Calculated properties

AM05 gives ZrPdPt7 in Fmm2 (remark: doubtful: it includes the strain energy of another functional's geometry) an energy of mixing from ZrPt8 and ZrPd8 in the I4/mmm structure of -9.438 meV/atom.